CuHgInTe<sub>3</sub> (#20), temperature: 300 by Boltzmann equation in r2SCAN (remark: without scattering by electrons) => orientationally averaged κ<sub>lat</sub> at 300 K from r2SCAN 1.53 W/(m K), lowest directional κ<sub>L</sub> at 300 K (r2SCAN, phonon BTE) 1.03 W/(m K), ratio of maximum to minimum directional lattice thermal conductivity at 300 K from the Boltzmann transport equation with the r2SCAN functional 1.78